DFT results

At the PBEsol on r2SCAN+rVV10 geometries level, perovskite SrHfO3 with 1 La for Sr and 1 K for Sr in 8 formula units (lowest arrangement found, stress-free, space group Pm, pseudocubic axes a ≤ b ≤ c) (remark: not checked against measurements) shows a mean Born effective charge of K along a of 1.18 e, a mean Born effective charge of K along b of 1.24 e, a mean Born effective charge of K along c of 1.15 e, a mean Born effective charge of Hf along a of 5.71 e, a mean Born effective charge of Hf along b of 5.69 e and a mean Born effective charge of Hf along c of 5.69 e.